Simulation summary

monoclinic SnGeSb4Te8 in C2/m, no. 12, 2D slab, 2 layers; rev-vdW-DF2; electron band mass: 0.10 mₑ